Computed values

When Co2GaGe2 [P-3m1] is calculated with BLYP, the ΔE$_{f}$ is -0.04 eV atom⁻¹.
We ran DFT (r2SCAN) on Tl3In2I5 [C2/m] and found that its ΔE$_{f}$ is -0.77 eV atom⁻¹.
When RbNaMg$_{2}$P$_{2}$ [No. 99] is calculated with DFT (PBEsol), the ΔE$_{f}$ is -0.60 eV atom⁻¹.
When LaCd$_{2}$SnGe [No. 107] is calculated with AM05, the ΔE$_{f}$ is -0.39 eV atom⁻¹.
When CaGaH$_{5}$ [No. 216] is calculated with PET-OMAD-S+D3(BJ) (machine-learned potential), the ΔE$_{f}$ is -0.19 eV atom⁻¹.
When LiZrIrSi [No. 216] is calculated with DFT (LDA), the ΔE$_{f}$ is -0.88 eV atom⁻¹.
When ZrNbGa$_{4}$ [No. 216] is calculated with SCAN+rVV10, the ΔE$_{f}$ is -0.45 eV atom⁻¹.
We ran r²SCAN+D3(BJ) on Y$_{2}$H$_{2}$TeSe$_{3}$ [No. 6] and found that its ΔE$_{f}$ is -1.25 eV atom⁻¹.
We ran r²SCAN+rVV10 on Cd$_{2}$Pb$_{2}$BiAs$_{3}$ [No. 5] and found that its ΔE$_{f}$ is 0.02 eV atom⁻¹.
We ran rSCAN on Pb$_{3}$S$_{2}$Br$_{2}$ [No. 12] and found that its ΔE$_{f}$ is -0.89 eV atom⁻¹.
We ran DFT (r2SCAN) on BaSr$_{3}$O$_{8}$ [No. 71] and found that its ΔE$_{f}$ is -2.07 eV atom⁻¹.
We ran PET-OMAD-S (machine-learned potential) on Ga$_{2}$Al$_{2}$BP$_{5}$ [No. 160] and found that its ΔE$_{f}$ is -0.32 eV atom⁻¹.